DFT results

compound & case & method & remark & result \\
\hline
Mg_In with added H near the a-Al₂O₃/a-In₃GaZn₂O₈ interface & 2.4 Å into the amorphous In3GaZn2O8 from interface 1 & hybrid DFT (HSE06) & one site in one model & spin-only total magnetic moment of the supercell, charge state +1 1 μ_B; max. Hirshfeld spin per atom (O, q = +1) 0.68 μ_B \\
Co_Al substitution at the Σ3 (111)[11̄0] STGB in CsCl-type NiAl & 1.76 solute atoms per nm² & DFT (r2SCAN) & not checked against measurements & segregation energy at the most favourable site relative to the corresponding bulk NiAl site, negative if bound -0.07 eV \\